Calculated properties

When a Zn atom (bonded to 4 O at 1.94 to 2.00 Å) in amorphous indium gallium zinc oxide with an atomic ratio of In:Ga:Zn = 2:1:3 (defect-free quenched configuration #1) is calculated with r²SCAN (remark: such values missed their lab check; a learned potential made the glass), the electric quadrupole interaction constant C_Q(⁶⁷Zn) is 20.9 MHz and the quadrupolar asymmetry parameter η_Q is 0.14.

When a Zn atom (neighbours O at 1.88, 1.95, 1.99 and 2.00 Å; nearest metal Zn at 2.70 Å; 3.9 Å from the defect) at interstitial H (charge +1; as a hydroxyl; nearest metals Zn at 2.5 Å, In at 2.6 Å, Ga at 2.7 Å, In at 2.8 Å and Zn at 2.9 Å) in amorphous indium gallium zinc oxide with an atomic ratio of In:Ga:Zn = 1:1:4 is calculated with HSE06 on r²SCAN geometries (remark: such values missed their lab check; a learned potential made the glass), the electric quadrupole interaction constant C_Q(⁶⁷Zn) is -15.1 MHz and the quadrupolar asymmetry parameter η_Q is 0.35.

When a Zn atom (bonded to 4 O; 3.02 Å from the defect) at an O vacancy (charge +2; the missing O was bonded to 1 In, 1 Ga and 1 Zn; nearest metals In at 2.2 Å, Ga at 2.5 Å, Zn at 2.7 Å, Zn at 3.0 Å and Ga at 3.8 Å) in amorphous indium gallium zinc oxide with an atomic ratio of In:Ga:Zn = 1:3:2 is calculated with LAK on r²SCAN geometries (remark: such values missed their lab check; a learned potential made the glass; includes a lasting rearrangement of the glass), the electric quadrupole interaction constant C_Q(⁶⁷Zn) is 40.8 MHz.

When a Zn atom (bonded to 3 O at 1.87 to 1.89 Å) in amorphous InGaZnO4 of low density (4.75 g/cm³) (defect-free, quenched sample 8) is calculated with r²SCAN with semicore states (remark: such values missed their lab check; a learned potential made the glass), the electric quadrupole interaction constant C_Q(⁶⁷Zn) is 56.5 MHz.

We ran r²SCAN on a Zn atom (bonded to 4 O; 2.56 Å from the defect) at interstitial H (charge +1; as a hydroxyl; nearest metals Zn at 2.6 Å, In at 2.7 Å, In at 2.7 Å, In at 2.9 Å and Zn at 2.9 Å) in amorphous indium gallium zinc oxide with an atomic ratio of In:Ga:Zn = 5:1:6 (remark: such values missed their lab check; a learned potential made the glass; the sign means little, as η is near 1) and found that its electric quadrupole interaction constant C_Q(⁶⁷Zn) is -22.4 MHz and its quadrupolar asymmetry parameter η_Q is 0.96.

When a Zn atom (bonded to 4 O at 1.89 to 2.10 Å) in amorphous indium gallium zinc oxide with an atomic ratio of In:Ga:Zn = 1:1:2 (defect-free quenched configuration #6) is calculated with r²SCAN with semicore states (remark: such values missed their lab check; a learned potential made the glass), the electric quadrupole interaction constant C_Q(⁶⁷Zn) is 27.0 MHz.

When a Zn atom (bonded to 4 O at 1.92 to 2.03 Å) in amorphous In-Ga-Zn oxide (In:Ga:Zn = 2:2:1) (defect-free, quenched sample 8) is calculated with r²SCAN (remark: such values missed their lab check; a learned potential made the glass), the electric quadrupole interaction constant C_Q(⁶⁷Zn) is 15.9 MHz and the quadrupolar asymmetry parameter η_Q is 0.41.

When a Zn atom (bonded to 4 O; 3.82 Å from the defect) at an O vacancy (charge 0; the missing O was bonded to 3 In; nearest metals In at 1.8 Å, In at 1.9 Å, In at 2.3 Å, Zn at 3.1 Å and Zn at 3.2 Å) in amorphous InZnO_x (In/Zn = 1/5) is calculated with LAK on r²SCAN geometries (remark: such values missed their lab check; a learned potential made the glass), the electric quadrupole interaction constant C_Q(⁶⁷Zn) is 24.3 MHz.

When a Zn atom (bonded to 4 O at 1.88 to 2.08 Å) in amorphous GaZnO_x (Ga/Zn = 1/5) (defect-free quenched configuration #2) is calculated with HSE06 on r²SCAN geometries (remark: such values missed their lab check; a learned potential made the glass), the electric quadrupole interaction constant C_Q(⁶⁷Zn) is 31.5 MHz.

When a Zn atom (bonded to 5 O at 1.95 to 2.20 Å) in amorphous In-Zn oxide (In:Zn = 1:1) (defect-free, quenched sample 2) is calculated with HSE06 on r²SCAN geometries (remark: such values missed their lab check; a learned potential made the glass), the electric quadrupole interaction constant C_Q(⁶⁷Zn) is 12.1 MHz.

When a Zn atom (bonded to 4 O at 1.91 to 2.08 Å) in amorphous In-Ga-Zn oxide (In:Ga:Zn = 3:1:2) (defect-free, quenched sample 6) is calculated with r²SCAN (remark: such values missed their lab check; a learned potential made the glass), the electric quadrupole interaction constant C_Q(⁶⁷Zn) is -20.9 MHz and the quadrupolar asymmetry parameter η_Q is 0.81.

We ran HSE06 on r²SCAN geometries on a Zn atom (bonded to 4 O; 3.05 Å from the defect) at an O vacancy holding one H (charge -1; as H on metal; the missing O was bonded to 1 Ga and 3 Zn; nearest metals Ga at 1.7 Å, Zn at 2.0 Å, Zn at 2.7 Å, Zn at 3.1 Å and Zn at 3.2 Å) in amorphous indium gallium zinc oxide with an atomic ratio of In:Ga:Zn = 1:3:6 (remark: such values missed their lab check; a learned potential made the glass; it may ionize in a larger cell; metals trap two of the electrons, and in HSE06 such forms are almost never as stable as charge +1) and found that its electric quadrupole interaction constant C_Q(⁶⁷Zn) is 25.0 MHz.

We ran HSE06 on r²SCAN geometries on a Zn atom (bonded to 4 O; 3.44 Å from the defect) at an O vacancy (charge 0; the missing O was bonded to 2 In and 2 Zn; nearest metals In at 2.0 Å, Zn at 2.0 Å, Zn at 2.1 Å, In at 2.4 Å and Zn at 3.4 Å) in amorphous InZnO_x (In/Zn = 1/2) (remark: such values missed their lab check; a learned potential made the glass; it may ionize in a larger cell) and found that its electric quadrupole interaction constant C_Q(⁶⁷Zn) is 17.3 MHz.

We ran r²SCAN with semicore states on a Zn atom (bonded to 4 O at 1.95 to 2.03 Å) in amorphous In-Zn oxide (In:Zn = 1:3) (defect-free, quenched sample 4) (remark: such values missed their lab check; a learned potential made the glass) and found that its electric quadrupole interaction constant C_Q(⁶⁷Zn) is 25.1 MHz.

We ran r²SCAN with semicore states on a Zn atom (bonded to 4 O at 1.94 to 2.00 Å) in amorphous GaZnO_x (Ga/Zn = 1/2) (defect-free quenched configuration #2) (remark: such values missed their lab check; a learned potential made the glass) and found that its electric quadrupole interaction constant C_Q(⁶⁷Zn) is 13.2 MHz.

We ran r²SCAN on a Zn atom (neighbours O at 1.92, 1.99 and 2.00 Å; H at 1.58 Å; nearest metal In at 3.02 Å; 1.58 Å from the defect) at an O vacancy holding one H (charge -1; as H on metal; the missing O was bonded to 1 In, 1 Ga and 2 Zn; nearest metals Zn at 1.6 Å, In at 2.0 Å, In at 2.2 Å, Zn at 2.3 Å and Ga at 3.0 Å) in amorphous indium gallium zinc oxide with an atomic ratio of In:Ga:Zn = 4:2:3 (remark: such values missed their lab check; a learned potential made the glass; it may ionize in a larger cell; metals trap two of the electrons, and in HSE06 such forms are almost never as stable as charge +1) and found that its electric quadrupole interaction constant C_Q(⁶⁷Zn) is -20.1 MHz and its quadrupolar asymmetry parameter η_Q is 0.57.